{"compound": "GaAuH₄", "space_group": "Cmmm", "system": "fixed AuInH₄ cell", "method": "rev-vdW-DF2", "average nearest-neighbor distance [angstrom]": 1.608, "⟨dNN⟩ (Ga site, 2-fold coordination) [angstrom]": 1.545}
{"compound": "WZ aluminum arsenide", "system": "biaxial ε∥ = +3%, (0001) plane", "method": "PBE+D2", "computed lowest direct bandgap [eV]": 1.118, "experiment": "unstrained AlAs (F-43m): smallest direct gap = 3.02 eV (300 K)"}
{"compound": "Sr2GaBiO6", "space_group": "Fm-3m", "method": "LAK", "volume [Å3/atom]": 13.4}
{"compound": "Ga₄As₃Bi", "space_group": "P4̄m2", "method": "HSE06", "computed Eg [eV]": 0.00}
{"compound": "magnesium plumbide", "space_group": "Fm3̄m", "system": "+3% strain along [001], no Poisson relaxation", "method": "WC+SOC", "computed Eg [eV]": 0.00}
{"compound": "Nb₂Zr₂Ca₂SrO₁₂", "space_group": "R3̄m", "method": "PBE", "volume [Å3/atom]": 14.2}
{"compound": "Mg3Cd5S7Se", "space_group": "P3m1", "system": "on the lattice of Mg3Zn5S7Se", "method": "PBEsol", "average nearest-neighbor distance [angstrom]": 2.368, "⟨dNN⟩ (Cd site, 4-fold coordination) [angstrom]": 2.418}
{"compound": "AlHfCaSrO₆", "space_group": "F4̄3m", "system": "biaxial ε∥ = -1.5%, (001) plane", "method": "PBE", "volume [Å3/atom]": 12.1}
{"compound": "HfSnO4", "space_group": "P-4m2", "method": "optB88-vdW", "volume [Å3/atom]": 11.7}
{"compound": "Sc3TaO7", "space_group": "C2221", "system": "+2% biaxial strain in the (001) plane, other dimensions held", "method": "revTPSS", "me* [m₀]": 1.34}
{"compound": "FeAl₃Co₄", "space_group": "P4/mmm", "system": "biaxial ε∥ = +1%, (100) plane", "method": "MACE-MPA-0 (machine-learned potential)", "volume [Å3/atom]": 11.8}
{"compound": "Al₂NP", "space_group": "P3m1", "method": "PBEsol", "minimum optical phonon frequency ω_min at the Γ point (imaginary modes negative) [cm-1]": 144.3}